First-principles data

Crystal; Symmetry; System; Method; Remark; Result
LaAlTa2O8; Imm2, #44; -; DFT-PBEsol; -; me* 1.25 m_e
alpha-rubidium azide; -; -; DD-PBE0; -; computed E_gap 7.59 eV
TiNbRu3Ga; Amm2; -; DFT-HSE06; -; average volume per atom 14.4 Å³ per atom
Sc4InN2S; P-6m2, #187; -; PET-MAD-S 1.6 (machine-learned potential); -; average volume per atom 15.7 Å³ per atom
RbCaCO3F; P-6m2, #187; -; DFT (LDA); -; "c33 128.9 GPa; c44 20.11 GPa; Hill-averaged Poisson ratio 0.304; longitudinal sound velocity vl (polycrystalline) 5.553 km s⁻¹; polycrystalline shear wave velocity 2.946 km s⁻¹; θD^el 406.9 K"
NiAs-type BaO; P63/mmc; -3% biaxial strain in the (11-20) plane, other dimensions held; rigid-ion Morse (force field); -; lowest optical phonon frequency at Γ (imaginary shown as negative) 94.77 cm⁻¹
IrGe; P213, #198; -; DFT-PBEsol; -; average DOS within approximately ±0.2 eV of the Fermi level 0.166 states/eV per atom
Tl3VO4 (thallium(I) orthovanadate); Imm2, #44; +0.75% uniaxial strain along [100]; DFT-PBEsol; without LO-TO splitting; top zone-centre optical mode 818 cm⁻¹
LaMnSbO6; P312, #149; -; B3PW91; -; computed E_gap 4.32 eV
NO2; Im-3; at 1 GPa; GLLB-SC; -; computed E_gap 4.62 eV
Ga7N5As2; R3m; -; PET-MAD-S 1.6 (machine-learned potential); -; bulk modulus 89 GPa
As3AlN4; R3m, #160; -; HISS; doubtful: it relaxed to a cell whose proportions differ from the given one's by over 8%; average volume per atom 17.0 Å³ per atom